With RPBE on r2SCAN geometries, we obtain for Co in solid solution in MoN [Pnma, #62] (rich limits set by the pure elements or spontaneous vacancies, ignoring other compounds) (remark: not checked against measurements; the perfect host can distort, which makes this less sure; this route is in doubt) an equilibrium interstitial diffusion activation energy Q in the Mo-rich limit, measured from its lowest-energy site of 5.19 eV and an equilibrium interstitial diffusion activation energy Q in the N-rich limit, measured from its lowest-energy site of 5.63 eV.
With RPBE on r2SCAN geometries, we obtain for Zn in solid solution in TiC [Fm-3m, #225] (rich limits set by the pure elements or spontaneous vacancies, ignoring other compounds) (remark: not checked against measurements) an equilibrium interstitial diffusion activation energy Q in the Ti-rich limit, measured from its lowest-energy site of 5.58 eV and an equilibrium interstitial diffusion activation energy Q in the C-rich limit, measured from its lowest-energy site of 5.08 eV.
With PBEsol on r2SCAN geometries, we obtain for Pd in solid solution in TiN [Fm-3m, #225] (rich limits set by the pure elements or spontaneous vacancies, ignoring other compounds) (remark: not checked against measurements) an equilibrium interstitial diffusion activation energy Q in the Ti-rich limit, measured from its lowest-energy site of 6.71 eV and an equilibrium interstitial diffusion activation energy Q in the N-rich limit, measured from its lowest-energy site of 8.06 eV.
With r2SCAN meta-GGA, we obtain for Ru in solid solution in MoSi<sub>2</sub> [I4/mmm, #139] (rich limits set by the pure elements or spontaneous vacancies, ignoring other compounds) (remark: not checked against measurements; may not be converged with the cell's size; this route is in doubt) an equilibrium interstitial diffusion activation energy Q in the Mo-rich limit, measured from its lowest-energy site of 7.09 eV and an equilibrium interstitial diffusion activation energy Q in the Si-rich limit, measured from its lowest-energy site of 8.50 eV.
With r2SCAN meta-GGA, we obtain for dissolved W in HfN [Fm-3m] (rich limits set by the pure elements or spontaneous vacancies, ignoring other compounds) (remark: not checked against measurements) an equilibrium interstitial diffusion activation energy Q in the Hf-rich limit, measured from its lowest-energy site of 10.11 eV and an equilibrium interstitial diffusion activation energy Q in the N-rich limit, measured from its lowest-energy site of 10.99 eV.
Calculations on dissolved Sn in Ti2N [P42/mnm] (rich limits set by the pure elements or spontaneous vacancies, ignoring other compounds) with PBEsol on r2SCAN geometries (remark: not checked against measurements) yield an equilibrium interstitial diffusion activation energy Q in the Ti-rich limit, measured from its lowest-energy site of 2.81 eV and an equilibrium interstitial diffusion activation energy Q in the N-rich limit, measured from its lowest-energy site of 5.02 eV.
Calculations on Ti in solid solution in W<sub>2</sub>C [P-31m, #162] (rich limits set by the pure elements or spontaneous vacancies, ignoring other compounds) with optB86b-vdW on r2SCAN geometries (remark: not checked against measurements) yield an equilibrium interstitial diffusion activation energy Q in the W-rich limit, measured from its lowest-energy site of 7.16 eV and an equilibrium interstitial diffusion activation energy Q in the C-rich limit, measured from its lowest-energy site of 7.24 eV.
Calculations on dissolved Ge in NiSi [Pnma] (rich limits set by the pure elements or spontaneous vacancies, ignoring other compounds) with optB86b-vdW on r2SCAN geometries (remark: not checked against measurements) yield an equilibrium interstitial diffusion activation energy Q in the Ni-rich limit, measured from its lowest-energy site of 5.40 eV and an equilibrium interstitial diffusion activation energy Q in the Si-rich limit, measured from its lowest-energy site of 4.42 eV.
With PBEsol on r2SCAN geometries, we obtain for Ni in solid solution in Zr [P6<sub>3</sub>/mmc, #194] (remark: the same calculation in r2SCAN missed its lab check) an equilibrium E<sub>a</sub> for interstitial diffusion, from the ground-state site of 0.44 eV.
Calculations on Mo in solid solution in ZrB<sub>2</sub> [P6/mmm, #191] (rich limits set by the pure elements or spontaneous vacancies, ignoring other compounds) with optB86b-vdW on r2SCAN geometries (remark: not checked against measurements; may not be converged with the cell's size; this route is in doubt) yield an equilibrium interstitial diffusion activation energy Q in the Zr-rich limit, measured from its lowest-energy site of 11.16 eV and an equilibrium interstitial diffusion activation energy Q in the B-rich limit, measured from its lowest-energy site of 14.32 eV.
Calculations on Ga in solid solution in TiSi<sub>2</sub> [Fddd, #70] (rich limits set by the pure elements or spontaneous vacancies, ignoring other compounds) with PBEsol on r2SCAN geometries (remark: not checked against measurements) yield an equilibrium interstitial diffusion activation energy Q in the Ti-rich limit, measured from its lowest-energy site of 3.70 eV and an equilibrium interstitial diffusion activation energy Q in the Si-rich limit, measured from its lowest-energy site of 2.69 eV.
Calculations on Mg in solid solution in TaSi<sub>2</sub> [P6<sub>2</sub>22, #180] (rich limits set by the pure elements or spontaneous vacancies, ignoring other compounds) with r2SCAN meta-GGA (remark: not checked against measurements) yield an equilibrium interstitial diffusion activation energy Q in the Ta-rich limit, measured from its lowest-energy site of 5.77 eV and an equilibrium interstitial diffusion activation energy Q in the Si-rich limit, measured from its lowest-energy site of 5.08 eV.
Calculations on Ni in solid solution in CoSi<sub>2</sub> [Fm-3m, #225] (rich limits set by the pure elements or spontaneous vacancies, ignoring other compounds) with r2SCAN meta-GGA (remark: not checked against measurements) yield an equilibrium interstitial diffusion activation energy Q in the Co-rich limit, measured from its lowest-energy site of 3.00 eV and an equilibrium interstitial diffusion activation energy Q in the Si-rich limit, measured from its lowest-energy site of 3.62 eV.
With RPBE on r2SCAN geometries, we obtain for Al in solid solution in MoC [P-6m2, #187] (rich limits set by the pure elements or spontaneous vacancies, ignoring other compounds) (remark: not checked against measurements) an equilibrium interstitial diffusion activation energy Q in the Mo-rich limit, measured from its lowest-energy site of 4.59 eV and an equilibrium interstitial diffusion activation energy Q in the C-rich limit, measured from its lowest-energy site of 4.96 eV.
With PBEsol on r2SCAN geometries, we obtain for Cu in solid solution in Mo<sub>2</sub>N [I4<sub>1</sub>/amd, #141] (rich limits set by the pure elements or spontaneous vacancies, ignoring other compounds) (remark: not checked against measurements; the host's order may not be its lowest; the perfect host can distort, which makes this less sure; a lower, rearranged form of the interstitial may be missing; this route is in doubt) an equilibrium interstitial diffusion activation energy Q in the Mo-rich limit, measured from its lowest-energy site of 4.88 eV and an equilibrium interstitial diffusion activation energy Q in the N-rich limit, measured from its lowest-energy site of 5.18 eV.
Calculations on Ru in solid solution in TaN [P-6m2, #187] (rich limits set by the pure elements or spontaneous vacancies, ignoring other compounds) with RPBE on r2SCAN geometries (remark: not checked against measurements) yield an equilibrium interstitial diffusion activation energy Q in the Ta-rich limit, measured from its lowest-energy site of 9.15 eV and an equilibrium interstitial diffusion activation energy Q in the N-rich limit, measured from its lowest-energy site of 11.04 eV.